DFT results

When a 2D sheet of InGaSe2 (Pmma) (1L) is calculated with r2SCAN+D4, the electron effective mass is 0.18 m_e. We ran hybrid DFT (HSE06) on Ba4Au2S4BrCl (P2/m) (remark: doubtful: the cells may differ in a second way, such as a distortion that only some of them made, so their differences needn't come from the stated change) and found that its electron effective mass is 1.49 m_e.